First-principles data

According to HISS, a complex of a P substitutional on Si and a vacancy on the Si sublattice in 4H-SiC in #186 (on the hexagonal site of Si and the quasi-cubic site of Si, net spin 1 μB at charge -2 and 0 μB at charge -3) (remark: such values missed their lab check) has a reorganization energy in charge state -2, from the optimized geometry of charge state -3 of 0.46 eV, a Huang-Rhys parameter for charge state -2, from the relaxed geometry of charge state -3 of 6.0, an effective vibrational quantum ħΩ at charge -2 along the generalized coordinate Q between charge states -2 and -3 of 71 meV, a reorganization energy in charge state -3, from the optimized geometry of charge state -2 of 0.48 eV, a Huang-Rhys parameter for charge state -3, from the relaxed geometry of charge state -2 of 5.9 and an effective vibrational quantum ħΩ at charge -3 along the generalized coordinate Q between charge states -2 and -3 of 76 meV.
According to r²SCAN ΔSCF on r²SCAN+rVV10 geometries, a C atom (bonded to H, 2 C and Hf) of intact adsorbed HfCp(NMe2)3 on bare Ir(111) surface (coverage 0.98 per nm²) (remark: not checked against measurements; partly dissociated, with a bond stretched by over 18%) has a core-level C 1s binding-energy shift (relative to C bonded to H, 2 C and Hf in gaseous HfCp(NMe2)3, after adding the adsorbate-free surface's work function) of -0.74 eV, an initial-state part of the C 1s shift (relative to C bonded to H, 2 C and Hf in gaseous HfCp(NMe2)3, after adding the adsorbate-free surface's work function) of 1.77 eV and a final-state (screening) part of the C 1s shift (relative to C bonded to H, 2 C and Hf in gaseous HfCp(NMe2)3, after adding the adsorbate-free surface's work function) of -2.51 eV.